crystal  space group  functional  result
Zr6IrGe2  P-62m  r2SCAN meta-GGA  germanium 4p occupation number per atom 3.1; barycentre of the filled part of the Ge 4p band referenced to the Fermi energy -2.58 eV
Sc6GeTe2  Pnma  r2SCAN meta-GGA  tellurium 5s occupation number per atom 1.7; barycentre of the filled part of the Te 5s band referenced to the Fermi energy -12.60 eV; tellurium 5p occupation number per atom 4.6; barycentre of the filled part of the Te 5p band referenced to the Fermi energy -4.33 eV
C5H7CdCl2N3O3  P-1  r²SCAN+rVV10  cadmium 4d occupation number per atom 10; occupied Cd 4d band centre relative to the VBM -6.56 eV; carbon 2p occupation number per atom 2.2; occupied C 2p band centre relative to the VBM -5.62 eV; oxygen 2p occupation number per atom 4.8; occupied O 2p band centre relative to the VBM -3.43 eV
BaInNpO₆ (barium indium neptunium oxide)  P-31c  r2SCAN meta-GGA  neptunium 6d occupation number per atom 1.7; occupied Np 6d band centre relative to the VBM -3.14 eV; neptunium 5f occupation number per atom 3.5; occupied Np 5f band centre relative to the VBM -1.80 eV; oxygen 2p occupation number per atom 4.7; occupied O 2p band centre relative to the VBM -1.80 eV
BaCo(AsO4)2  R-3  r²SCAN+U  barium 5p occupation number per atom 6.0; occupied Ba 5p band centre relative to the VBM -10.24 eV; cobalt 3d occupation number per atom 6.9; occupied Co 3d band centre relative to the VBM -3.58 eV; arsenic 4s occupation number per atom 0.5; occupied As 4s band centre relative to the VBM -8.43 eV
ZrV3B4  Pmm2  r2SCAN meta-GGA  zirconium 4d occupation number per atom 3.1; barycentre of the filled part of the Zr 4d band referenced to the Fermi energy -2.42 eV; vanadium 3d occupation number per atom 3.9; barycentre of the filled part of the V 3d band referenced to the Fermi energy -2.02 eV; boron 2p occupation number per atom 2.6; barycentre of the filled part of the B 2p band referenced to the Fermi energy -4.04 eV
RbFe₃(SeO₄)₂(OH)₆  R-3m  r²SCAN+U  selenium 4p occupation number per atom 1.4; occupied Se 4p band centre relative to the VBM -6.26 eV; oxygen 2p occupation number per atom 5.0; occupied O 2p band centre relative to the VBM -3.30 eV
C₆H₄Cl₈N₂P₄  P2₁/c  r²SCAN+rVV10  carbon 2p occupation number per atom 2.8; occupied C 2p band centre relative to the VBM -4.54 eV; hydrogen 1s occupation number per atom 0.7; occupied H 1s band centre relative to the VBM -5.62 eV; phosphorus 3p occupation number per atom 2.1; occupied P 3p band centre relative to the VBM -3.84 eV
Mo-Pt compound MoPt₃  I4/mmm  r2SCAN meta-GGA  molybdenum 4d occupation number per atom 5.1; barycentre of the filled part of the Mo 4d band referenced to the Fermi energy -3.22 eV; platinum 5d occupation number per atom 8.9; barycentre of the filled part of the Pt 5d band referenced to the Fermi energy -3.97 eV
Ca₂LaBiN (calcium lanthanum bismuth nitride)  P4/mmm  r²SCAN+rVV10  bismuth 6p occupation number per atom 4.3; barycentre of the filled part of the Bi 6p band referenced to the Fermi energy -3.30 eV; nitrogen 2p occupation number per atom 4.5; barycentre of the filled part of the N 2p band referenced to the Fermi energy -3.48 eV
Pd-Ag-Al compound Pd₆Ag₅Al  Cmmm  r2SCAN meta-GGA  palladium 4d occupation number per atom 9.5; barycentre of the filled part of the Pd 4d band referenced to the Fermi energy -2.40 eV; silver 4d occupation number per atom 9.8; barycentre of the filled part of the Ag 4d band referenced to the Fermi energy -4.29 eV; aluminum 3p occupation number per atom 2.0; barycentre of the filled part of the Al 3p band referenced to the Fermi energy -3.90 eV
KYGa₂I₆ (potassium yttrium gallium iodide)  R3  r²SCAN+rVV10  iodine 5p occupation number per atom 5.3; occupied I 5p band centre relative to the VBM -2.51 eV
C₁₀H₆F₂N₄  P-1  r²SCAN+rVV10  carbon 2p occupation number per atom 2.4; occupied C 2p band centre relative to the VBM -6.28 eV; hydrogen 1s occupation number per atom 0.6; occupied H 1s band centre relative to the VBM -6.60 eV; nitrogen 2p occupation number per atom 3.5; occupied N 2p band centre relative to the VBM -5.13 eV
La-In-Sn compound La₃InSn₃  C2/m  r2SCAN meta-GGA  indium 5p occupation number per atom 2.0; barycentre of the filled part of the In 5p band referenced to the Fermi energy -2.87 eV; tin 5s occupation number per atom 1.3; barycentre of the filled part of the Sn 5s band referenced to the Fermi energy -7.31 eV; tin 5p occupation number per atom 2.7; barycentre of the filled part of the Sn 5p band referenced to the Fermi energy -2.15 eV
Ti₁₂Al₃Ge (titanium aluminum germanide)  Pmmm  r2SCAN meta-GGA  germanium 4p occupation number per atom 3.4; barycentre of the filled part of the Ge 4p band referenced to the Fermi energy -3.24 eV
LiHgPO₄  P-42₁m  r2SCAN meta-GGA  mercury 5d occupation number per atom 9.8; occupied Hg 5d band centre relative to the VBM -4.87 eV; phosphorus 3p occupation number per atom 1.1; occupied P 3p band centre relative to the VBM -5.13 eV; oxygen 2p occupation number per atom 5.1; occupied O 2p band centre relative to the VBM -2.96 eV
Y₂AuSi (yttrium gold silicide)  P2₁/m  r2SCAN meta-GGA  yttrium 4d occupation number per atom 2.0; barycentre of the filled part of the Y 4d band referenced to the Fermi energy -2.34 eV; gold 5d occupation number per atom 9.5; barycentre of the filled part of the Au 5d band referenced to the Fermi energy -5.34 eV; silicon 3p occupation number per atom 3.4; barycentre of the filled part of the Si 3p band referenced to the Fermi energy -2.28 eV
Y4V2Zn3C3  C2/c  r2SCAN meta-GGA  yttrium 4d occupation number per atom 2.2; vanadium 3d occupation number per atom 3.8; barycentre of the filled part of the V 3d band referenced to the Fermi energy -2.02 eV; zinc 3d occupation number per atom 9.9; barycentre of the filled part of the Zn 3d band referenced to the Fermi energy -7.22 eV; carbon 2p occupation number per atom 3.3
C₉H₅CrNO₄  P2₁/c  r²SCAN+rVV10  nitrogen 2p occupation number per atom 3.5; occupied N 2p band centre relative to the VBM -5.46 eV; hydrogen 1s occupation number per atom 0.7; occupied H 1s band centre relative to the VBM -6.65 eV; chromium 3d occupation number per atom 5.1; occupied Cr 3d band centre relative to the VBM -1.80 eV
Ca4AgBi  C2/c  r2SCAN meta-GGA  silver 4d occupation number per atom 9.9; barycentre of the filled part of the Ag 4d band referenced to the Fermi energy -5.10 eV; bismuth 6s occupation number per atom 1.9; barycentre of the filled part of the Bi 6s band referenced to the Fermi energy -11.12 eV; bismuth 6p occupation number per atom 4.9; barycentre of the filled part of the Bi 6p band referenced to the Fermi energy -2.61 eV
Ta-Co-Rh compound TaCoRh  P6₃/mmc  r2SCAN meta-GGA  tantalum 5d occupation number per atom 3.9; barycentre of the filled part of the Ta 5d band referenced to the Fermi energy -3.28 eV; cobalt 3d occupation number per atom 7.9; barycentre of the filled part of the Co 3d band referenced to the Fermi energy -2.26 eV; rhodium 4d occupation number per atom 8.2; barycentre of the filled part of the Rh 4d band referenced to the Fermi energy -3.45 eV
Na₃PtSc₃O₈ (sodium platinum scandium oxide)  R-3m  r2SCAN meta-GGA  platinum 5d occupation number per atom 7.7; occupied Pt 5d band centre relative to the VBM -3.45 eV; scandium 3d occupation number per atom 1.2; occupied Sc 3d band centre relative to the VBM -3.12 eV; oxygen 2p occupation number per atom 5.0; occupied O 2p band centre relative to the VBM -2.68 eV
BaAuF (barium gold fluoride)  Cmcm  r²SCAN+rVV10  barium 5p occupation number per atom 6.0; barycentre of the filled part of the Ba 5p band referenced to the Fermi energy -13.34 eV; gold 5d occupation number per atom 9.9; barycentre of the filled part of the Au 5d band referenced to the Fermi energy -3.88 eV; fluorine 2p occupation number per atom 5.7; barycentre of the filled part of the F 2p band referenced to the Fermi energy -5.86 eV
Pt-Cu-Au compound Pt₃CuAu₂  P-3m1  r2SCAN meta-GGA  platinum 5d occupation number per atom 9.1; barycentre of the filled part of the Pt 5d band referenced to the Fermi energy -2.97 eV; copper 3d occupation number per atom 9.7; barycentre of the filled part of the Cu 3d band referenced to the Fermi energy -2.20 eV; gold 5d occupation number per atom 9.7; barycentre of the filled part of the Au 5d band referenced to the Fermi energy -4.24 eV